{"formula": "NbTa₃N₄", "sg": "Pmm2", "case": "molybdenum at the tantalum position (site 2 of 3), 1 in 12", "xc": "MACE-MPA-0 (machine-learned potential)", "substitution energy [eV]": 1.6}
{"formula": "lithium", "sg": "P-3m1", "case": "substitutional silver atom, 1 in 72", "xc": "MACE-MPA-0 (machine-learned potential)", "substitution energy [eV]": -0.6}